Calculated properties

compound	system	method	bond length d(V–N_ammonia) [Å]	bond length R(V–O_oxo) [Å]	V–OH bond length [Å]	shortest V–Ow bond distance [Å]	maximum V–O distance to coordinated water [Å]
aqueous [VO(NH3)(OH)(H2O)3]⁺	distorted octahedral, doublet	B3LYP-D4/C-PCM with no outer waters	2.115	1.599	1.871	2.105	2.303